Simulation summary

* interface between Mg2La and ZnO(10-10): r²SCAN with HSE06 band edges (remark: this method failed its lab check) ΦBn -0.34 eV, ΦBp 2.84 eV
* Ba0.5Ca0.5HfO3/KTaO3 heterostructure, coherently strained to (001)-oriented GdScO3: a dielectric-dependent hybrid+SOC valence band lineup (Ba0.5Ca0.5HfO3 measured from KTaO3) -0.081 eV, theoretical energy gap of Ba0.5Ca0.5HfO3 5.859 eV, theoretical energy gap of KTaO3 3.798 eV